Computed values

Calculations on the band of the bend of OH bonded to Ga and Si (one mode per cell) at the reacting site after the step Ga-O-H* + HfCl4 → Ga-O-HfCl3* + HCl (earlier: GaMe3 binds at O-H and loses Me as CH4, then H2O replaces the grafted group's Me with OH, releasing CH4 (twice)) on α-cristobalite SiO2(101) with 4.9 single silanols per nm² (1.6 nm² cell) with rev-vdW-DF2 (remark: not checked against measurements; the product may have lower forms) yield an infrared intensity I⊥ (per cell, field perpendicular to the surface plane) of 19 km/mol.
Calculations on the band of the antisymmetric Mo-F stretch of F bonded to Mo (mixed with the Mo-O stretch of OH bonded to Hf and Mo; one mode per cell) at the reacting site after the step O-MoF5* + H2O → O-MoF4(OH)* + HF (earlier: MoF6 binds at O-H and loses F as HF) on hydroxylated monoclinic HfO2(-111) with terminal and bridging OH densities of 2.3 and 2.3 nm⁻² respectively (simulation cell of 1.3 nm²) with r2SCAN+rVV10 (remark: not checked against measurements; other bonds also changed, which the equation doesn't show; the product may have lower forms) yield an infrared intensity I⊥ (per cell, field perpendicular to the surface plane) of 1.3 km/mol.
With r2SCAN+rVV10, we obtain for the band of the antisymmetric Co-C stretch of CH bonded to two C and Co (2 modes per cell) at the reacting site after the step CoCp(CO)2 → Co(C5H5)(CO)* + CO* on Ir(111) with no preadsorbed species (simulation cell of 1.0 nm²) (remark: not checked against measurements; the product may have lower forms) an infrared intensity I⊥ (per cell, field perpendicular to the surface plane) of 1.0 km/mol.
With r2SCAN+rVV10, we obtain for the band of the bend of OH bonded to two Al (the 4th highest in wavenumber of 4 such; one mode per cell) at the reacting site before the step Ru(chd)(CO)3 → Ru(chd)(CO)2* + CO (chd = 1,3-cyclohexadiene) on hydroxylated α-Al2O3(0001) (15.3 bridging OH/nm²) (simulation cell of 1.4 nm²) (remark: not checked against measurements; less sure, as it couples to atoms that were held) an infrared intensity I⊥ (per cell, field perpendicular to the surface plane) of 4.3 km/mol.
With PBEsol, we obtain for the band of the rock of NH2 bonded to Si (mixed with the antisymmetric Si-N stretch of NH bonded to two Si; 4 modes per cell) at the reacting site before the step N-H* + HfCl4 → N-HfCl3* + HCl on β-Si3N4(0001) with 6.0 NH2 and 6.0 NH per nm² (1.5 nm² cell) (remark: not checked against measurements; less sure, as it couples to atoms that were held; rough, from few k-points) an infrared band strength per cell, summed over the two in-plane axes of 790 km/mol.
With rev-vdW-DF2, we obtain for the band of the umbrella of CH3 bonded to N (2 modes per cell) at the reacting site before the step NMe2* + H* → HNMe2 (earlier: HNMe2 dissociates at a bond to H) on Mo(110) with no preadsorbed species (simulation cell of 1.1 nm²) (remark: not checked against measurements) an infrared intensity I⊥ (per cell, field perpendicular to the surface plane) of 0.8 km/mol.
Calculations on the band of the torsion of CH3 bonded to N (mixed with the skeletal bend at N bonded to two C and two La; one mode per cell) at the reacting site after the step SiMe3(NMe2) → SiMe3* + NMe2* on bare h-La2O3(0001) (simulation cell of 1.2 nm²) with rev-vdW-DF2 (remark: not checked against measurements; the product may have lower forms; less sure, as it couples to atoms that were held) yield an infrared intensity I⊥ (per cell, field perpendicular to the surface plane) of 0.7 km/mol.
With PBEsol, we obtain for the band of the antisymmetric C-H stretch of CH3 bonded to O (mixed with the symmetric C-H stretch of CH3 bonded to C; 2 modes per cell) at the reacting site after the step Si-H* + Hf(MeCp)2Me(OMe) → Si-Hf(MeCp)2(OMe)* + CH4 on Si(100)-(2×1) with the dangling bond of each dimer atom saturated by H (simulation cell of 1.2 nm²) (remark: not checked against measurements; the product may have lower forms; rough, from few k-points) an infrared band strength per cell, summed over the two in-plane axes of 46 km/mol.
With rev-vdW-DF2, we obtain for the band of the in-plane vibration of H bonded to three Ru (mixed with the up-and-down vibration of H bonded to three Ru; the higher in wavenumber of 2 such; 3 modes per cell) at the reacting site after the step SiH3* → SiH2* + H* (earlier: SiH4 dissociates at its bond to H) on Ru(0001) with no preadsorbed species (simulation cell of 1.0 nm²) (remark: not checked against measurements; other bonds also changed, which the equation doesn't show; the product may have lower forms) an infrared intensity I⊥ (per cell, field perpendicular to the surface plane) of 1.4 km/mol.
With HSE06-D3(BJ), we obtain for the band of the bend of OH bonded to two Zr (the 2nd highest in wavenumber of 4 such; 4 modes per cell) on OH-terminated monoclinic ZrO2(001) (7.5 bridging OH nm⁻²) (simulation cell of 1.1 nm²) (remark: not checked against measurements) an infrared intensity I⊥ (per cell, field perpendicular to the surface plane) of 76 km/mol.
Calculations on the band of the bend of OH bonded to Mo and Zn (mixed with the Mo-O stretch of OH bonded to Mo and Zn; the lower in wavenumber of 2 such; one mode per cell) at the reacting site after the step O-H* + MoO2Cl2 → O-MoO2Cl* + HCl on hydroxylated wurtzite ZnO(0001) slab carrying 5.6 bridging OH groups per square nanometer (simulation cell of 1.1 nm²) with PBEsol (remark: not checked against measurements; the slab has an unscreened polarization field; the product may have lower forms) yield an infrared intensity I⊥ (per cell, field perpendicular to the surface plane) of 20 km/mol.
With rev-vdW-DF2, we obtain for the band of the bend of CH bonded to two C and Rh (mixed with the C-C stretch of CH bonded to two C and Rh; the 3rd highest in wavenumber of 6 such; 2 modes per cell) at the reacting site before the step C5H5* + H* → CpH (earlier: CpH dissociates at a bond to H) on Rh(111) with no preadsorbed species (simulation cell of 1.0 nm²) (remark: not checked against measurements) an infrared intensity I⊥ (per cell, field perpendicular to the surface plane) of 0.3 km/mol.
With rev-vdW-DF2, we obtain for the band of the rock of NH2 bonded to Al (mixed with the Al-N stretch of NH2 bonded to Al; 4 modes per cell) at the reacting site after the step N-H* + N-Hf(NH2)3* → (N)2Hf(NH2)2* + NH3 (earlier: HfCl4 binds at N-H and loses Cl as HCl, then NH3 replaces the grafted group's Cl with NH2, releasing HCl (three times)) on AlN(10-10) with all Al on-top sites singly occupied by NH2 and all N on-top sites by H (simulation cell of 0.9 nm²) (remark: not checked against measurements; the product may have lower forms) an infrared intensity I⊥ (per cell, field perpendicular to the surface plane) of 29 km/mol.
With rev-vdW-DF2, we obtain for the band of the twist of BH2 bonded to two Ge (mixed with the wag of H bonded to B and Ge; one mode per cell) at the reacting site after the step B2H6(g) → BH3* + BH3(g) (at the two atoms of one dimer (bare Ge and bare Ge)) on Ge (001) (2×1 phase, H-capped elsewhere) (simulation cell of 2.6 nm²) (remark: not checked against measurements; the product may have lower forms) an infrared intensity I⊥ (per cell, field perpendicular to the surface plane) of 0.0 km/mol.
Calculations on the band of the Mo-C stretch of C bonded to Mo and O (one mode per cell) at the reacting site after the step Mo(CO)6 → Mo(CO)5* + CO* on Cu(111) with no preadsorbed species (simulation cell of 0.9 nm²) with r2SCAN+rVV10 (remark: not checked against measurements; the product may have lower forms) yield an infrared intensity I⊥ (per cell, field perpendicular to the surface plane) of 0.3 km/mol.
Calculations on the band of the Mo-Cl stretch of Cl bonded to Mo and W (mixed with the Mo-Cl stretch of Cl bonded to Mo and two W; one mode per cell) at the reacting site before the step MoCl3* → MoCl2* + Cl* (earlier: MoCl5 dissociates at its bond to Cl, then the fragment gives Cl to the face) on bare W(110) (1.1 nm² cell) with PBEsol (remark: not checked against measurements; one Cl had left the Mo atom beforehand, which the equation doesn't show) yield an infrared intensity I⊥ (per cell, field perpendicular to the surface plane) of 0.2 km/mol.
Calculations on the band of the Co-C stretch of CH bonded to two C and Co (mixed with the motion of the slab's own bonds; one mode per cell) at the reacting site after the step aniline → NHPh* + H* (aniline dissociates at a bond to H) on bare Co(0001) (0.8 nm² cell) with r2SCAN+rVV10 (remark: not checked against measurements; the product may have lower forms) yield an infrared intensity I⊥ (per cell, field perpendicular to the surface plane) of 0.2 km/mol.